DFT results

Compound	Symmetry	Case	experiment	Functional	ΔH_f [eV per atom]
KCrS	P4/nmm	-	-	DFT-r2SCAN	-0.8
RbLuW₂O₈	C2/c	-	-	r2SCANh	-2.7
NiAl3	Cmcm	-	NiAl3 (Pnma): formation enthalpy -150.6 kJ/mol	DFT-PBE	-0.4
Ru2Sb	Fm-3m	no spin	-	r2SCAN+rVV10	0.4
Pb2SeS	R-3m	-	-	r2SCAN+rVV10	-0.7
Cu₂GaTe₃	Cc	-	-	r2SCAN+rVV10	-0.2
TaRhP	Pnma	-	-	DFT-r2SCAN	-0.8
Tl₂HfCl₂F₄	I4/mmm	-	-	r2SCAN+rVV10	-2.7